{"formula": "cubic V14OsSb", "sg": "Pm-3m, No. 221", "xc": "r²SCAN", "average volume per atom [Å³ per atom]": 13.7}
{"formula": "KAs8", "sg": "P-3m1", "xc": "r²SCAN", "average volume per atom [Å³ per atom]": 23.9}
{"formula": "monoclinic CsCaAuHg3", "sg": "P2_1/m, No. 11", "xc": "r²SCAN", "average volume per atom [Å³ per atom]": 31.8}
{"formula": "BCN", "sg": "Amm2", "xc": "r²SCAN", "average volume per atom [Å³ per atom]": 9.3}